Formula, Symmetry, Functional, Result
SnGe₉, #44, DFT-LDA, volume per atom 23.9 Å3/atom
Nb₃TaAsP₃, #25, MACE-MPA-0 (machine-learned potential), bulk elastic modulus 203 GPa